[r2SCAN+SOC] TaMo6 (I4/mmm), (100) facet, thickness t = 7.9 Å (remark: doubtful: it includes the strain energy of another functional's geometry): E_surf = 3.63 J m⁻²
[SevenNet-l3i5 (machine-learned potential)] SrV2O6 (C2/m), (110) surface, 6.7 Å film: E_surf = 0.27 J m⁻²